DFT results

Calculations on Rb2PdF6 (space group P-3m1) with r2SCAN+D3(BJ) (remark: without LO-TO splitting) yield a highest zone-center phonon frequency of 585 cm⁻¹. Calculations on Mn2SnS4 (space group Cmmm, orthorhombic) (sheared by +1.5% between the [010] and [100] axes) with DFT (PBEsol) (remark: without LO-TO splitting) yield a highest zone-center phonon frequency of 303 cm⁻¹.